crystal  symmetry  theory  lightness (L*)  redness (a*)  color parameter b*  C* value in CIELAB color space
monoclinic In3PdSr2  Cm  r²SCAN  81  0.00  5  5
monoclinic Sn3Ag2Se6  C2/m  r²SCAN  68  0.00  6  6
Ba4Au9Al13  P-6m2  r²SCAN  79  3  5  6
rhombohedral GaPdNiSr  R3m  r²SCAN  79  1  3  3